Crystal; Space group; Case; Method; Result
orthorhombic Si₁₂C₁₀SnGe; Amm2, No. 38; -; DFT-PBE; mean density of states in a window of roughly ±0.4 eV centred on EF 0.066 states/eV per atom
YSc2AlN4; C2/m; Zr substituting for Sc, under +1% of biaxial strain in the (100) plane ({0001} on the underlying hexagonal axes), 25% Zr; DFT-PBE; "lattice constant a 10.60 angstrom; b-axis length 3.231 angstrom; c lattice constant 5.647 angstrom; average bond length at the dopant site (6 nearest neighbors) 2.274 angstrom; change in average atomic volume 0.202 %"
tetragonal hafnium orthosilicate (HfSiO₄); I-4m2, No. 119; (100) surface plane, thickness t = 3.7 Å; HSE06@PBE; theoretical min. direct gap 5.813 eV
α′-Ag3In; Pm-3m; (111) surface, 9.6 Å film; PBEsol+SOC; electron work function 4.6 eV